At the HSE06 with spin–orbit coupling level, holes in GeS2 in I-42d shows a highest power factor over relaxation time (300 K) of 29 ×10¹⁰ W/(m K² s), a highest power factor over relaxation time (600 K) of 44 ×10¹⁰ W/(m K² s) and a highest power factor over relaxation time (900 K) of 46 ×10¹⁰ W/(m K² s).
According to r2SCAN with spin–orbit coupling, n-type carriers in Cu1 In1 Si1 Te4 in I-4, No. 82 (remark: The undoped crystal's own electrons and holes change the coefficient by 10 μV/K or more up to 10¹⁸ per cm³ at 900 K, and the second set's often at heavier doping and lower temperature too. Those values hang on the gap, and on giving electrons and holes the same relaxation time. r2SCAN usually makes a gap too narrow. HSE06 gives these bands a gap of 1.51 eV) has a highest power factor over relaxation time (with a coefficient of at least 100 microvolt per K, 300 K) of 12 ×10¹⁰ W/(m K² s).
According to r2SCAN with spin–orbit coupling, mobile holes (h⁺) in Bi1 N1 Sr4 Te1 in I4mm, No. 107 (remark: The undoped crystal's own electrons and holes change the coefficient by 10 μV/K or more up to 10¹⁸ per cm³ at 900 K, and the second set's often at heavier doping and lower temperature too. Those values hang on the gap, and on giving electrons and holes the same relaxation time. r2SCAN usually makes a gap too narrow. HSE06 gives these bands a gap of 0.94 eV) has a highest power factor over relaxation time (300 K) of 3.7 ×10¹⁰ W/(m K² s), a highest power factor over relaxation time (600 K) of 13 ×10¹⁰ W/(m K² s) and a highest power factor over relaxation time (900 K) of 27 ×10¹⁰ W/(m K² s).
According to r2SCAN with spin–orbit coupling, mobile holes (h⁺) in Ag1 Ga1 S1 Te1 in Cc, No. 9 (remark: The undoped crystal's own electrons and holes change the coefficient by 10 μV/K or more up to 10¹⁸ per cm³ at 900 K, and the second set's often at heavier doping and lower temperature too. Those values hang on the gap, and on giving electrons and holes the same relaxation time. r2SCAN usually makes a gap too narrow. HSE06 gives these bands a gap of 1.58 eV) has a highest power factor over relaxation time (300 K) of 13 ×10¹⁰ W/(m K² s), a highest power factor over relaxation time (600 K) of 26 ×10¹⁰ W/(m K² s) and a highest power factor over relaxation time (900 K) of 34 ×10¹⁰ W/(m K² s).
At the r2SCAN with spin–orbit coupling level, holes in Sc2O3 in R-3c (remark: The holes are so heavy that they may hop rather than move in bands, which the calculation assumes) shows a highest power factor over relaxation time (300 K) of 28 ×10¹⁰ W/(m K² s), a highest power factor over relaxation time (600 K) of 40 ×10¹⁰ W/(m K² s) and a highest power factor over relaxation time (900 K) of 41 ×10¹⁰ W/(m K² s).
At the r2SCAN with spin–orbit coupling level, mobile holes (h⁺) in Mg1 S4 Zn3 in Pm, No. 6 shows a highest power factor over relaxation time (with a coefficient of at least 100 microvolt per K, 300 K) of 12 ×10¹⁰ W/(m K² s).
At the r2SCAN with spin–orbit coupling level, mobile holes (h⁺) in Cd1 Cu2 S4 Si1 in Pmn2<sub>1</sub>, No. 31 shows a highest power factor over relaxation time (300 K) of 10 ×10¹⁰ W/(m K² s), a highest power factor over relaxation time (600 K) of 30 ×10¹⁰ W/(m K² s) and a highest power factor over relaxation time (900 K) of 43 ×10¹⁰ W/(m K² s).
At the HSE06 with spin–orbit coupling level, holes in AgInTeS4 in Imma shows a highest power factor over relaxation time (300 K) of 26 ×10¹⁰ W/(m K² s), a highest power factor over relaxation time (600 K) of 46 ×10¹⁰ W/(m K² s) and a highest power factor over relaxation time (900 K) of 54 ×10¹⁰ W/(m K² s).